transition-state theory on RPBE//r2SCAN+rVV10 run on slab of GaN(0001) passivated with NH2 on ¾ of its uppermost Ga atoms and NH3 on the remaining ¼, etch step *Ga + *NH2 + HCl(g) + H2O(g) → *Ga-Cl + H2O(g) + NH3(g) (HCl turning NH2 into NH3, with H2O as the proton's relay), surface unit cell of 1.05 nm² (remark: not checked against measurements; the polar slab has an unscreened field; the saddle may be that of another motion) finished: log10 of the rate constant (s⁻¹) from an intermediate at 25 °C = 5.6, log10 of the rate constant (s⁻¹) from an intermediate at 250 °C = 9.7, log10 of the rate constant (s⁻¹) from an intermediate at 600 °C = 11.9
transition-state theory on HSE06-D3(BJ)//r2SCAN+rVV10 run on (101) surface of α-cristobalite SiO2 with 4.9 Q³ silanols per nm², reaction Si-O-H* + Sn(NMe2)4 → Si-O-Sn(NMe2)3* + HNMe2 (next cycle's ligand exchange; following O-H* + SiCl4 → O-SiCl3* + HCl and then O-SiCl3* + H2O → O-SiCl2(OH)* + HCl and then O-SiCl2(OH)* + H2O → O-SiCl(OH)2* + HCl and then O-SiCl(OH)2* + H2O → O-Si(OH)3* + HCl; the grafted Si is bonded to one O of the surface), 1.63 nm² surface cell (remark: r2SCAN+rVV10 missed its lab check on barriers) finished: log_10 k(100 °C) for barrier crossing by the adsorbed reactant (k in s⁻¹) = 8.2, log_10 k(200 °C) for barrier crossing by the adsorbed reactant (k in s⁻¹) = 9.2, log_10 k(300 °C) for barrier crossing by the adsorbed reactant (k in s⁻¹) = 9.8, log_10 k(400 °C) for barrier crossing by the adsorbed reactant (k in s⁻¹) = 10.3